PBEsol on HSE06 geometries predicts that an indium vacancy defect paired with a hafnium dopant on an indium site in bixbyite In2O3 (charge -1, spin 1/2, on the In site with 6 O at a mean 2.18 Å and the In site with 6 O at a mean 2.19 Å, about C1 symmetry, nucleus: In with 6 O at 2.12 to 2.22 Å, 2.16 Å from the atom with the most spin) (remark: this charge is never the stable one) has a C_Q(¹¹⁵In) of -97.6 MHz and a spin-up minus spin-down electron count in the atom's Voronoi cell of -0.005 electrons.